DFT results

crystal & symmetry & case & functional & remark & result \\
\hline
IrPt & Pmmn & (010) surface, 9.6 Å film & PBE & - & DOS within ~0.2 eV of E$_F$ 1.524 states/eV per atom \\
TiMo & Cmmm & (1 0 0) face, 11.1 Å thin film & PW91 & doubtful: it includes the strain energy of another functional's geometry & surface formation energy 2.4 J/m² \\
Ti3Co2NiSi3 & Amm2 & - & MACE-MPA-0 (machine-learned potential) & - & average volume per atom 13 Å³ per atom \\
Ti$_3$Nb$_2$CN$_4$ & Cm & neutral N vacancy (V$_{\mathrm{N}}$) (site 3 of 4), supercell of 30 atoms & r2SCAN & - & average outward breathing displacement of the defect's nearest neighbours 0.078 Å; largest displacement of a host atom 0.117 Å \\
ordered GaSb$_{0.25}$As$_{0.75}$ & P-43m & - & PBE & - & arithmetic mean of the Voigt and Reuss shear moduli 35.16 GPa; E$_{VRH}$ 86.96 GPa; energy of mixing ΔE$_{mix}$ (reference states: GaSb and GaAs, both in space group F-43m) 24.55 meV per atom; polycrystalline Poisson's ratio ν (Hill average) 0.237; calculated Vickers hardness (empirical relation) 5.309 GPa; longitudinal wave velocity of the polycrystalline aggregate 4.454 km/s \\
PtSSe & - & neutral S-on-Se antisite in a sheet, 36-atom cell & PBEsol & - & height difference Δz between the highest and lowest atoms 2.571 Å; average outward breathing displacement of the defect's nearest neighbours -0.010 Å; largest displacement of a host atom 0.039 Å \\
Ge3Si2C & Cm & neutral Ge vacancy (site 2 of 6), 36-atom cell & PBEsol & - & largest displacement of a host atom 0.510 Å \\
R8 Ge & - & Al on a lattice site (Al$_{\mathrm{Ge}}$) (site 1 of 2), site fraction 1/32 & PBEsol & - & unit-cell parameter a 9.863 Å; unit-cell parameter c 5.854 Å; average bond length at the dopant site (4 nearest neighbors) 2.510 Å; lattice volume change on a per-atom basis -0.160 % \\